Simulation summary

When a (010)-oriented surface of W₃MoSi₈ in Immm, orthorhombic (7.9 Å thin film) is calculated with DFT (PBE), the average DOS within approximately ±0.2 eV of the Fermi level is 0.631 states/eV per atom.
We ran DFT (PBE) on MnAu₂ in I4/mmm, tetragonal and found that its a is 3.388 angstrom and its unit cell dimension c is 8.815 angstrom. As measured, it has a = 3.363 Å (body-centred tetragonal, powder, Debye-Scherrer X-ray diffraction).